cobalt disilicide (CoSi₂) [Fm3̄m], B randomly substituted for Si, 2.9 per 100 lattice sites, or 4% of the Si sites, atoms at rest, averaged over directions by PBEsol + Kubo-Greenwood (remark: not checked against measurements) → ρ_0 60.4 uOhm cm, ratio of residual resistivity ρ_0 to defect content 21 μΩ cm per % of sites
amorphous-phase Sc₈₀Al₂₀, melt-quenched, atoms at rest by r²SCAN + Kubo-Greenwood on PBEsol geometries (remark: this method missed its lab check on glasses; a learned potential made the glass) → ρ_res 233 uOhm cm
copper dialuminide (CuAl₂) [I4/mcm], random distribution of interstitial oxygen, 6.2 per 100 lattice sites, atoms at rest, averaged over directions by LDA + Kubo-Greenwood on PBEsol geometries (remark: not checked against measurements) → ρ_0 39.5 uOhm cm, ratio of residual resistivity ρ_0 to defect content 6.4 μΩ cm per % of sites
scandium trialuminide (Al₃Sc) [Pm3̄m], random distribution of interstitial hydrogen, 12.0 per 100 lattice sites, begun on the site that a DFT search chose, atoms at rest, averaged over directions by r²SCAN + Kubo-Greenwood on PBEsol geometries (remark: not checked against measurements; the interstitials may not be on their most stable site; another site could change it twofold or more) → ρ_0 22.2 uOhm cm, ratio of residual resistivity ρ_0 to defect content 1.8 μΩ cm per % of sites
titanium disilicide (TiSi₂) [Fddd], random distribution of interstitial carbon, 11.9 per 100 lattice sites, atoms at rest, averaged over directions by r²SCAN + Kubo-Greenwood on PBEsol geometries (remark: not checked against measurements; a cell changed shape, which a film might not allow) → ρ_0 211 uOhm cm, ratio of residual resistivity ρ_0 to defect content 18 μΩ cm per % of sites
hafnium nitride (HfN) [Fm3̄m], H randomly substituted for N, 12.0 per 100 lattice sites, or 24% of the N sites, atoms at rest, averaged over directions by LDA + Kubo-Greenwood on PBEsol geometries (remark: not checked against measurements) → ρ_0 150 uOhm cm, ratio of residual resistivity ρ_0 to defect content 12 μΩ cm per % of sites
titanium monosilicide (TiSi) [Pnma], vacancies created by randomly removing Si atoms, 6.2 per 100 lattice sites, or 12% of the Si sites, atoms at rest, averaged over directions by LDA + Kubo-Greenwood on PBEsol geometries (remark: not checked against measurements; may be somewhat high, as the method gives the perfect crystal a resistivity too; the host has few or slow carriers, so it may be off severalfold) → ρ_0 157 uOhm cm, ratio of residual resistivity ρ_0 to defect content 25 μΩ cm per % of sites
rhodium aluminide (RhAl) [Pm3̄m], Rh randomly substituted for Al, 11.8 per 100 lattice sites, or 24% of the Al sites, atoms at rest, averaged over directions by LDA + Kubo-Greenwood on PBEsol geometries (remark: not checked against measurements; a cell changed shape, which a film might not allow) → ρ_0 158 uOhm cm, ratio of residual resistivity ρ_0 to defect content 13 μΩ cm per % of sites
amorphous-phase TiC, melt-quenched, atoms at rest by r²SCAN + Kubo-Greenwood on PBEsol geometries (remark: this method missed its lab check on glasses; some light atoms bonded to each other; not fully relaxed; a learned potential made the glass) → ρ_res 245 uOhm cm
copper (Cu) [Fm3̄m], random distribution of interstitial nitrogen, 5.8 per 100 lattice sites, atoms at rest, averaged over directions by PBEsol + Kubo-Greenwood (remark: not checked against measurements) → ρ_0 60.1 uOhm cm, ratio of residual resistivity ρ_0 to defect content 10 μΩ cm per % of sites
amorphous-phase Ta₄₅Si₃₀N₂₅, melt-quenched, atoms at rest by LDA + Kubo-Greenwood on PBEsol geometries (remark: the same calculation in r2SCAN missed its lab check on glasses; a learned potential made the glass) → ρ_res 215 uOhm cm
aluminum (Al) [Fm3̄m], random distribution of interstitial nitrogen, 12.0 per 100 lattice sites, atoms at rest, averaged over directions by LDA + Kubo-Greenwood on PBEsol geometries (remark: not checked against measurements) → ρ_0 39.6 uOhm cm, ratio of residual resistivity ρ_0 to defect content 3.3 μΩ cm per % of sites